Calculated properties

r2SCAN+rVV10 gives the neutral Sc vacancy (Vac_Sc) in ScVCr2O6 [R3, no. 146] (cell size N_atoms = 40) a net magnetic moment of the simulation cell (spin only) of 19 μ_B and a largest on-site spin moment of 2.556 μ_B. WC predicts that Na3BrI2 [I4/mmm, no. 139] has a CBM effective mass of 0.34 mₑ. HSE06 predicts that the (001) surface plane of Ti4NiAl7 [Immm, no. 71] (d_slab = 18.0 Å) (remark: doubtful: it includes the strain energy of another functional's geometry) has a specific surface energy of 1.9 J/m². LDA+U gives W-site Ta (TaW) in CaWO4 (calcium tungsten oxide) [C2/c, no. 15] (on 1 of 4 sublattice sites) a calculated largest gap near E_F of 3.836 eV and a calculated highest occupied to lowest unoccupied eigenvalue gap of 0.000 eV. HSE06 gives a neutral Pd-on-Bi antisite in Pd3Bi2S2 [I213] (28-atom cell, from the pure elements) (remark: doubtful: it includes the strain energy of another functional's geometry) a formation enthalpy of 1.0 eV. HISS gives the (100) surface plane of Ca2MgSe3 [Immm, no. 71] (d_slab = 4.0 Å) a calculated band gap of 3.4 eV. HSE06 predicts that a neutral Ta vacancy (site 5 of 5) in Ta5WCN5 [Pm] (24-atom cell, from the pure elements) (remark: doubtful: it includes the strain energy of another functional's geometry) has a formation enthalpy of 4.5 eV. vdW-DF3-opt2 gives Cs-site K (KCs) in CsRbZn2P2 [P-3m1, no. 164] (on 1 of 4 sublattice sites) a substitution energy E_sub of 0.1 eV. r2SCAN gives FrVTe2 [C2/c, no. 15] a magnetic moment of 0.5 μ_B/atom. MACE-MPA-0 (machine-learned potential) predicts that the (111) surface plane of antifluorite potassium hexabromoiridate (d_slab = 17.6 Å) has a specific surface energy of 0.0 J/m². HSE06 gives As-site Ge (GeAs) (site 1 of 5) in Ga3Al4P2As5 [R3m, no. 160] (on 1 of 15 sublattice sites) a calculated largest gap near E_F of 1.255 eV and a calculated highest occupied to lowest unoccupied eigenvalue gap of 0.000 eV. vdW-DF2 gives Pb substituting for Sb in a sheet of CoSb2O3Br2 (25% Pb) (remark: not the ground state) a net magnetic moment of the simulation cell (spin only) of 7 μ_B and a largest on-site spin moment of 2.674 μ_B. PBEsol gives ZnPb3S4 [P-1, no. 2] a volume of 23 Å^3/atom. DD-RSH-CAM gives S-site As (AsS) in ordered MgS0.2Se0.8 [Immm, no. 71] (on 1 of 7 sublattice sites) (remark: doubtful) a calculated largest gap near E_F of 1.444 eV. PET-OMat-S (machine-learned potential) predicts that W4SiSe7 [Cm, no. 8] (distant dopant pair) (remark: doubtful: it includes the strain energy of another functional's geometry) has a pairwise interaction energy ΔE_int (positive = repulsive) of -0.127 eV. HSE06 predicts that the (10-11) surface plane of ScTi3In3 [P6_3/m, no. 176] (d_slab = 7.8 Å) has a calculated band gap of 0.0 eV. PBEsol+DMFT predicts that the (010) surface plane of MgMnF4 [C2/c, no. 15] (d_slab = 10.8 Å) has a largest paramagnetic-state d-shell local moment at long times of 4.924 μ_B and a largest unscreened (instantaneous) d-shell local moment of 4.932 μ_B. r2SCAN gives a neutral vanadium antisite on the Ru site (site 1 of 3) in V2Ru3Ir3 [Pm, no. 6] (32-atom cell, μ_i = μ_i(pure element)) a formation enthalpy of -0.6 eV. PBEsol gives the neutral As vacancy (VAs) (next to 4 In) in In7AlP4As4 [Cmm2, no. 35] (32-atom cell, μ_i = μ_i(pure element)) a formation enthalpy of 2.4 eV. HSE06 gives Pd2As3N [P2_1, no. 4] (remark: doubtful: it includes the strain energy of another functional's geometry) an E_mix (ref. PdN2 and PdAs2, both Pa-3) of 237.6 meV atom⁻¹. r2SCAN gives CuAl2O4 [I41/amd] a N(E) within ~0.4 eV of E_F of 0.426 states/eV per atom, a spin polarization P close to the Fermi level of -96.71 % and a largest on-site spin moment of 0.668 μ_B. PBEsol gives the (110) surface of BaVS3 [Cmc21] (11.5 Å film) a calculated band gap of 0.0 eV. optB86b-vdW gives MgY2GeO6 [R-3, no. 148] a calculated band gap of 5.1 eV. r2SCAN+SOC predicts that Ta3MoGa2C2 [P3m1, no. 156] has a volume of 14 Å^3/atom.